Calculated properties

With DFT-HSE06, we obtain for the Mn₂Ga₃(100) surface (P4/m) (9.0 Å film) (remark: doubtful: it includes the strain energy of another functional's geometry) a specific surface energy of 0.82 J/m^2.
With MS-PBEl, we obtain for BiSbP2 (Pm) a calculated bandgap of 0.00 eV.
Calculations on a substitutional iron impurity at the indium site (Fe_In) (next to 4 As) in In₆As₅Sb (C2) (1 in 24) with DFT-PBEsol yield a substitutional energy of 1.75 eV.
Calculations on a (100) film of TaNb8 (about 10 Å thick, with Hf for the outermost Nb) with optPBE-vdW yield a DOS near EF (about ±0.2 eV) of 1.256 states/eV per atom.
Calculations on Ba₃Ag₂ (R3̄) with BLYP yield a DOS near EF (about ±0.4 eV) of 0.904 states/eV per atom.
With rSCAN, we obtain for neutral antisite magnesium on the gold sublattice (Mg_Au) (3-fold site) in MgAuP (P3m1) (24-atom cell) a DOS near EF (about ±0.4 eV) of 0.176 states/eV per atom.
With DFT-r2SCAN, we obtain for a substitutional scandium impurity at the calcium site (Sc_Ca) in CaCr₂O₆ (C2/m) (1 in 4) an a of 10.29 Å, a cell length b of 3.692 Å, a unit-cell parameter c of 6.728 Å, an average distance from the dopant site to its 6 nearest neighbors of 2.131 Å and a volumetric strain based on volume per atom of -3.027 %.
Calculations on a neutral neptunium vacancy defect (v_Np) in NpOSe (P4/nmm) (24-atom cell) with DFT-PBEsol (remark: doubtful) yield a DOS near EF (about ±0.4 eV) of 1.502 states/eV per atom and a spin polarisation near the Fermi level of 89.83 %.
With PET-OMat-S (machine-learned potential), we obtain for neutral interstitial boron (Bᵢ) in Rh₃PtTe₈ (C2/m) (36-atom cell, from the pure elements) a defect formation energy of 1.67 eV.
With RPA@r2SCAN, we obtain for SiN (Pnnm) a ΔHf of -0.91 eV atom⁻¹.
Calculations on Nb4Co5NiAl2 (Amm2) with MACE-MPA-0 (machine-learned potential) (remark: doubtful: the cell and its end members may not have kept one structure) yield a ΔH_mix relative to Nb₂Co₃Al (P63/mmc) and Nb₂Ni₃Al (P63/mmc) of -2.695 meV atom⁻¹.
With DFT-HSE06, we obtain for the La₃Au₄Sn₂(010) surface (C2/m) (7.0 Å film) a DOS near EF (about ±0.2 eV) of 0.379 states/eV per atom.
With DFT-PBEsol, we obtain for a neutral germanium vacancy defect (v_Ge) in Y₆Ge₂SbSe₃ (P1̄) (36-atom cell) a DOS near EF (about ±0.4 eV) of 0.309 states/eV per atom.
Calculations on Y₄ScCu₅ (P4/mmm) with DFT-r2SCAN yield a DOS near EF (about ±0.2 eV) of 0.595 states/eV per atom.
Calculations on the HfW₂TiO₈(001) surface (Immm) (6.9 Å film) with DFT-PBEsol yield a specific surface energy of 0.96 J/m^2.
With DFT-PBEsol, we obtain for a substitutional cadmium impurity at the gallium site (Cd_Ga) (site 2 of 4) in Sr₃Ga₈ (C2/m) (1 in 24) a DOS near EF (about ±0.4 eV) of 0.406 states/eV per atom.
Calculations on a 2D sheet of FeMoO₄Cl (P4/nmm) (2 layers) with rev-vdW-DF2 (remark: not the ground state) yield a CBM depth below vacuum of 7.09 eV.
With vdW-DF-cx, we obtain for the BaZrP₂(112̄0) surface (R3̄m) (5.9 Å film) (remark: doubtful: it includes the strain energy of another functional's geometry) a specific surface energy of 1.20 J/m^2.
Calculations on a substitutional magnesium impurity at the titanium site (Mg_Ti) in TiCuAl₆ (P4/mmm) (1 in 4) with BLYP yield a DOS near EF (about ±0.4 eV) of 0.452 states/eV per atom.
With N12, we obtain for the (11-20) surface of Ti3AgTe6 (R-3) (13.1 Å film) a calculated bandgap of 0.00 eV.
With DFT-r2SCAN, we obtain for a substitutional tantalum impurity at the zirconium site (Ta_Zr) in Zr₂MnIr₂NiAl₂ (P4̄m2) (1 in 8) a substitutional energy of 0.04 eV.
With DFT-PBEsol, we obtain for Sr₆IrRhC₆P₄N₂ (Pm) a GH of 17.12 GPa, an isotropic Young's modulus in the Voigt–Reuss–Hill (VRH) scheme of 43.53 GPa, a max. Γ phonon freq. (computed cell) of 1781 cm⁻¹, a ΔH_mix relative to Sr₃IrC₃P₂N (Pm) and Sr₃RhC₃P₂N (Pm) of -5.739 meV atom⁻¹, a Poisson's ratio from the Hill-averaged bulk and shear moduli of 0.272 and a polycrystalline longitudinal sound velocity of 3.592 km/s.
Calculations on the Mg₄Ag₅Bi(110) surface (P4/mmm) (9.5 Å film) with DFT-HSE06 yield a vacuum work function of 3.93 eV.
Calculations on the LaO₃(100) surface (Cmcm) (10.1 Å film) with DFT-r2SCAN yield a specific surface energy of 1.33 J/m^2.
With DFT-HSE06, we obtain for a neutral native oxygen interstitial (Oᵢ) in ordered Cd₀.₁₂₅Zn₀.₈₇₅O (P3m1) (48-atom cell, from the pure elements) (remark: doubtful: it includes the strain energy of another functional's geometry) a defect formation energy of 1.66 eV.
With mTASK, we obtain for Zn₇Al (P6̄m2) a DOS near EF (about ±0.4 eV) of 0.190 states/eV per atom.
With DFT-PBEsol, we obtain for a sheet of MoTlOCl4 a CBM depth below vacuum of 5.58 eV.
With DFT-r2SCAN, we obtain for Mg₄Cd₄S₂AsTe₅ (C2) (far pair) a net spin magnetization integrated over the cell of 2 μ_B, a highest spin magnetic moment among all atomic sites of 0.437 μ_B and a pair association energy (negative favors association) of -0.013 eV.
With TASK, we obtain for Bi₄SnSiO₁₀ (Cm) a calculated bandgap of 3.61 eV.
Calculations on Rb on the K site in K$_{2}$CoS$_{2}$ (#72) (substituted fraction x = 1/12) with HISS (remark: not the ground state) yield a calculated largest Eg near the Fermi energy of 3.487 eV, a calculated energy separation between the highest filled and lowest empty states of 3.487 eV, a net spin magnetization integrated over the cell of 18 μ_B and a highest spin magnetic moment among all atomic sites of 2.636 μ_B.
Calculations on a neutral native zinc interstitial (Znᵢ) in Mg₂Zn₄S₃Se₃ (Pm) (24-atom cell) with DFT-HSE06 yield a calculated largest Eg near the Fermi energy of 1.084 eV and a calculated energy separation between the highest filled and lowest empty states of 0.945 eV.
Calculations on Cd₅HgTe₆ (P1) with DFT-r2SCAN yield a calculated largest Eg near the Fermi energy of 0.772 eV and a calculated energy separation between the highest filled and lowest empty states of 0.772 eV.